Computed values

| Crystal | Case | Theory | Remark | Ea for diffusion (highest transition state on the easiest route through the glass vs. the most stable site) [eV] |
|---|---|---|---|---|
| La2Si2O7 in the amorphous state | one N2 molecule, at one cell's bottleneck, in a ring of 2 La, 3 Si and 5 O atoms, centred 0.7 Å from the nearest atom of the undisturbed glass, closest contact N to O 2.47 Å | PBE0-D3(BJ) on r2SCAN+rVV10 geometries | not checked against measurements; a learned potential made the glass; bonds of the glass change; a lower site may be missing | 2.29 |
| TiSi2O6 in the amorphous state | one Xe atom, at one cell's bottleneck, in a ring of 4 Ti, 4 Si and 8 O atoms, centred 1.49 Å from the nearest atom of the undisturbed glass, closest contact Xe to O 2.76 Å | rev-vdW-DF2 on r2SCAN+rVV10 geometries | not checked against measurements; a learned potential made the glass; bonds of the glass change; counted from a lower form of the glass | 2.39 |
| LaAlO3 in the amorphous state | one H2 molecule, at one cell's bottleneck, in a ring of 1 Al, 3 La and 4 O atoms, centred 1.83 Å from the nearest atom of the undisturbed glass, closest contact H to O 1.89 Å | PBE0-D3(BJ) on r2SCAN+rVV10 geometries | not checked against measurements; a learned potential made the glass; for the intact gas, which may also react with the glass; a lower path may be missing; a structure isn't fully relaxed | 1.30 |